DFT results

crystal & space group & case & theory & remark & surface energy [J/m2] \\
\hline
(10$\bar{1}$0) Cd$_{5}$MgS$_{5}$Se surface & P31m, No. 157 & thickness t = 12.4 Å & r2SCAN & - & 0.43 \\
galena (PbS) & Fm$\bar{3}$m, No. 225 & (001) slab, thickness t = 15.0 Å & r2SCAN & doubtful: it includes the strain energy of another functional's geometry & 0.27 \\
(001) MnP-type PdSi surface & - & thickness t = 6.1 Å & PBE & doubtful: it includes the strain energy of another functional's geometry & 1.53 \\
AuCuSn8 & C222 & (010) surface, 5.9 Å film & MACE-MPA-0 (machine-learned potential) & - & 0.30 \\
(001) pyrite-type PtBi$_{2}$ surface & Pa$\bar{3}$, No. 205 & thickness t = 13.4 Å & PBE & doubtful: it includes the strain energy of another functional's geometry & 0.60 \\
(10$\bar{1}$0) LaNiZn surface & P$\bar{6}$2m, No. 189 & thickness t = 18.9 Å & PET-OMat-S (machine-learned potential) & - & 1.02 \\
(110) VCoSi surface & F$\bar{4}$3m, No. 216 & thickness t = 9.6 Å & PET-OMat-S (machine-learned potential) & - & 2.51 \\
(100) D022 TaAl$_{3}$ surface & - & thickness t = 11.5 Å & r2SCAN & - & 2.16 \\
(10$\bar{1}$0) Ga$_{3}$Sc$_{2}$AlN$_{6}$ surface & P31m, No. 157 & thickness t = 4.9 Å & PBE & doubtful: it includes the strain energy of another functional's geometry & 1.51 \\
Ni2GeSi & P21/m & (010) surface, 6.8 Å film & PET-OMat-S (machine-learned potential) & - & 1.50 \\
MoP4 & C2/c & (001) surface, 5.4 Å film & PBE & doubtful: it includes the strain energy of another functional's geometry & 1.00 \\
AuAl & P21/m & (100) surface, 19.1 Å film & r2SCAN & doubtful: it includes the strain energy of another functional's geometry & 1.29 \\
(11$\bar{2}$0) InGaN$_{2}$ surface & P3m1, No. 156 & thickness t = 10.2 Å & PET-OMAD-S+D3(BJ) (machine-learned potential) & - & 1.73 \\
akimotoite (MgSiO$_{3}$) & - & (10$\bar{1}$1) slab, thickness t = 7.9 Å & SevenNet-0 (machine-learned potential) & - & 1.58 \\
(100) TiNbSi$_{2}$ surface & Immm, No. 71 & thickness t = 7.1 Å & MACE-MPA-0 (machine-learned potential) & - & 2.01 \\
(100) MnCoB$_{2}$ surface & Pmn2$_{1}$, No. 31 & thickness t = 6.0 Å & SevenNet-l3i5 (machine-learned potential) & - & 2.72 \\